First-principles data

| Compound | Symmetry | Functional | Formation energy [eV per atom] | measured |
|---|---|---|---|---|
| SnO2 | P6222 | DFT (PBEsol) | -1.26 | SnO2 (tetragonal, P42/mnm): formation enthalpy = -580.7 kJ/mol (298 K) |